## Mn4CrTe8 (C2/m)
r2SCAN+rVV10 results
3d orbital population per Mn atom (occupied states): 5.5
occupied Mn 3d band center relative to the Fermi level: -3.59 eV
3d orbital population per Cr atom (occupied states): 4.9
occupied Cr 3d band center relative to the Fermi level: -2.41 eV
5s orbital population per Te atom (occupied states): 1.9
occupied Te 5s band center relative to the Fermi level: -11.45 eV

## Lu3Au3Sb4 (I-43d)
r2SCAN results
5d orbital population per Lu atom (occupied states): 2.1
band center ε_5d − E_VBM of occupied Lu states: -2.95 eV
4f orbital population per Lu atom (occupied states): 14
band center ε_4f − E_VBM of occupied Lu states: -5.51 eV
5d orbital population per Au atom (occupied states): 9.5
band center ε_5d − E_VBM of occupied Au states: -5.41 eV

## LaCo2Ga2B (P4/mmm)
r2SCAN results
5d orbital population per La atom (occupied states): 2.3
occupied La 5d band center relative to the Fermi level: -2.79 eV
4f orbital population per La atom (occupied states): 0.2
occupied La 4f band center relative to the Fermi level: -1.81 eV
3d orbital population per Co atom (occupied states): 7.8
occupied Co 3d band center relative to the Fermi level: -2.11 eV

## skutterudite SrCo4Sb12
r2SCAN results
3d orbital population per Co atom (occupied states): 8.0
occupied Co 3d band center relative to the Fermi level: -2.15 eV
5s orbital population per Sb atom (occupied states): 1.7
occupied Sb 5s band center relative to the Fermi level: -9.82 eV
5p orbital population per Sb atom (occupied states): 3.4
occupied Sb 5p band center relative to the Fermi level: -3.68 eV

## Rh5Ir2Pt (I4/mmm)
r2SCAN results
4d orbital population per Rh atom (occupied states): 8.2
occupied Rh 4d band center relative to the Fermi level: -3.13 eV
5d orbital population per Ir atom (occupied states): 7.8
occupied Ir 5d band center relative to the Fermi level: -3.90 eV
5d orbital population per Pt atom (occupied states): 8.8
occupied Pt 5d band center relative to the Fermi level: -3.87 eV

## C2H8Cl2CoN4S2 (Cc)
r2SCAN+rVV10 results
3d orbital population per Co atom (occupied states): 7.4
band center ε_3d − E_VBM of occupied Co states: -2.29 eV
2p orbital population per C atom (occupied states): 1.9
band center ε_2p − E_VBM of occupied C states: -6.79 eV
2p orbital population per N atom (occupied states): 4.1
band center ε_2p − E_VBM of occupied N states: -6.60 eV

## La4Rh6O19 (I23)
r2SCAN results
5d orbital population per La atom (occupied states): 1.0
occupied La 5d band center relative to the Fermi level: -3.46 eV
4f orbital population per La atom (occupied states): 0.2
occupied La 4f band center relative to the Fermi level: -2.47 eV
4d orbital population per Rh atom (occupied states): 6.9
occupied Rh 4d band center relative to the Fermi level: -3.52 eV

## La3Cd2As6 (C2/m)
r2SCAN results
5d orbital population per La atom (occupied states): 2.0
4f orbital population per La atom (occupied states): 0.2
occupied La 4f band center relative to the Fermi level: -1.77 eV
4d orbital population per Cd atom (occupied states): 10
occupied Cd 4d band center relative to the Fermi level: -9.19 eV
4s orbital population per As atom (occupied states): 1.6

## Sr2PdAu4Ge3 (P-4m2)
r2SCAN results
4p orbital population per Ge atom (occupied states): 3.3
occupied Ge 4p band center relative to the Fermi level: -3.20 eV

## Ru2MoAl (P4/mmm)
r2SCAN results
4d orbital population per Ru atom (occupied states): 7.4
occupied Ru 4d band center relative to the Fermi level: -3.02 eV
4d orbital population per Mo atom (occupied states): 5.0
occupied Mo 4d band center relative to the Fermi level: -3.21 eV
3p orbital population per Al atom (occupied states): 2.1
occupied Al 3p band center relative to the Fermi level: -4.10 eV

## C20H22N2O10 (P-1)
r2SCAN+rVV10 results
2p orbital population per C atom (occupied states): 2.6
band center ε_2p − E_VBM of occupied C states: -4.75 eV
1s orbital population per H atom (occupied states): 0.6
band center ε_1s − E_VBM of occupied H states: -5.97 eV
2p orbital population per O atom (occupied states): 4.8
band center ε_2p − E_VBM of occupied O states: -3.04 eV

## Ba3MnUS6 (R-3c)
r2SCAN+rVV10 results
5p orbital population per Ba atom (occupied states): 6.0
band center ε_5p − E_VBM of occupied Ba states: -13.06 eV
3d orbital population per Mn atom (occupied states): 5.3
band center ε_3d − E_VBM of occupied Mn states: -2.96 eV
6d orbital population per U atom (occupied states): 2.5
5f orbital population per U atom (occupied states): 2.9

## Rh2SiSb (Pmn21)
r2SCAN results
5p orbital population per Sb atom (occupied states): 3.1
occupied Sb 5p band center relative to the Fermi level: -4.40 eV

## Mn2Pd5Au (Pbam)
r2SCAN results
3d orbital population per Mn atom (occupied states): 5.4
occupied Mn 3d band center relative to the Fermi level: -2.95 eV
4d orbital population per Pd atom (occupied states): 9.4
occupied Pd 4d band center relative to the Fermi level: -2.54 eV
5d orbital population per Au atom (occupied states): 9.7
occupied Au 5d band center relative to the Fermi level: -4.50 eV

## MgHfTeO6 (P-31c)
r2SCAN results
2p orbital population per O atom (occupied states): 5.0
band center ε_2p − E_VBM of occupied O states: -2.20 eV

## CaRh2In5 (Immm)
r2SCAN results
4d orbital population per Rh atom (occupied states): 8.5
occupied Rh 4d band center relative to the Fermi level: -2.20 eV
5s orbital population per In atom (occupied states): 1.1
occupied In 5s band center relative to the Fermi level: -5.68 eV
5p orbital population per In atom (occupied states): 2.1
occupied In 5p band center relative to the Fermi level: -3.17 eV

## Ba5CaAu4 (C2/m)
r2SCAN results
5p orbital population per Ba atom (occupied states): 6.0
occupied Ba 5p band center relative to the Fermi level: -14.52 eV
5d orbital population per Au atom (occupied states): 9.9
occupied Au 5d band center relative to the Fermi level: -4.83 eV

## YMg2Au4Zn (R-3m)
r2SCAN results
4d orbital population per Y atom (occupied states): 2.2
occupied Y 4d band center relative to the Fermi level: -2.54 eV
5d orbital population per Au atom (occupied states): 9.7
occupied Au 5d band center relative to the Fermi level: -5.02 eV
3d orbital population per Zn atom (occupied states): 10
occupied Zn 3d band center relative to the Fermi level: -7.72 eV

## Ba2TaN3 (Cmcm)
r2SCAN results
5p orbital population per Ba atom (occupied states): 5.9
band center ε_5p − E_VBM of occupied Ba states: -12.15 eV
5d orbital population per Ta atom (occupied states): 3.1
band center ε_5d − E_VBM of occupied Ta states: -2.77 eV
2p orbital population per N atom (occupied states): 4.4
band center ε_2p − E_VBM of occupied N states: -1.70 eV

## Au2ZnSb (C2/m)
r2SCAN results
5p orbital population per Sb atom (occupied states): 3.5
occupied Sb 5p band center relative to the Fermi level: -3.51 eV

## CaRh6SiAs3 (P-6m2)
r2SCAN results
4p orbital population per As atom (occupied states): 3.5
occupied As 4p band center relative to the Fermi level: -4.75 eV

## VHCl4 (C2/c)
r2SCAN+U+rVV10 results
3d orbital population per V atom (occupied states): 3.4
band center ε_3d − E_VBM of occupied V states: -1.89 eV
1s orbital population per H atom (occupied states): 0.5
band center ε_1s − E_VBM of occupied H states: -6.09 eV
3p orbital population per Cl atom (occupied states): 5.4
band center ε_3p − E_VBM of occupied Cl states: -2.61 eV

## Fe5Ni6Ga (Immm)
r2SCAN results
4p orbital population per Ga atom (occupied states): 2.8
occupied Ga 4p band center relative to the Fermi level: -4.32 eV

## LiCmTiO4 (P4/nmm)
r2SCAN results
Cm 6d orbital occupancy per atom: 1.2
centre of the filled Cm 6d band with respect to the valence band maximum: -3.20 eV
Cm 5f orbital occupancy per atom: 7.1
centre of the filled Cm 5f band with respect to the valence band maximum: -1.10 eV
3d orbital population per Ti atom (occupied states): 2.0
band center ε_3d − E_VBM of occupied Ti states: -4.33 eV

## La2IrCl (R-3m)
r2SCAN+rVV10 results
5d orbital population per La atom (occupied states): 2.0
occupied La 5d band center relative to the Fermi level: -2.57 eV
4f orbital population per La atom (occupied states): 0.2
occupied La 4f band center relative to the Fermi level: -2.62 eV
5d orbital population per Ir atom (occupied states): 8.0
occupied Ir 5d band center relative to the Fermi level: -2.89 eV

## Ti6ZnIn (P4/mmm)
r2SCAN results
5p orbital population per In atom (occupied states): 2.8
occupied In 5p band center relative to the Fermi level: -2.53 eV

## K17Fe5O16 (Cm)
r2SCAN+U results
3p orbital population per K atom (occupied states): 5.9
band center ε_3p − E_VBM of occupied K states: -13.41 eV
3d orbital population per Fe atom (occupied states): 5.8
band center ε_3d − E_VBM of occupied Fe states: -4.82 eV
2p orbital population per O atom (occupied states): 5.3
band center ε_2p − E_VBM of occupied O states: -1.80 eV

## Pb2MgO2Cl2 (C2/m)
r2SCAN+rVV10 results
3p orbital population per Cl atom (occupied states): 5.6
band center ε_3p − E_VBM of occupied Cl states: -2.54 eV

## PaCr2B6 (Immm)
r2SCAN results
2p orbital population per B atom (occupied states): 2.4
occupied B 2p band center relative to the Fermi level: -5.30 eV

## LiPbGdSe3 (C2/m)
r2SCAN+rVV10 results
4p orbital population per Se atom (occupied states): 4.8
band center ε_4p − E_VBM of occupied Se states: -1.90 eV

## PaNbO5 (P2221)
r2SCAN results
6d orbital population per Pa atom (occupied states): 1.5
band center ε_6d − E_VBM of occupied Pa states: -3.30 eV
5f orbital population per Pa atom (occupied states): 1.4
band center ε_5f − E_VBM of occupied Pa states: -2.02 eV
4d orbital population per Nb atom (occupied states): 2.5
band center ε_4d − E_VBM of occupied Nb states: -3.40 eV

## Co2CrGa (Fm-3m)
r2SCAN results
3d orbital population per Co atom (occupied states): 7.9
occupied Co 3d band center relative to the Fermi level: -1.81 eV
3d orbital population per Cr atom (occupied states): 5.1
occupied Cr 3d band center relative to the Fermi level: -1.89 eV
4s orbital population per Ga atom (occupied states): 1.2
occupied Ga 4s band center relative to the Fermi level: -7.57 eV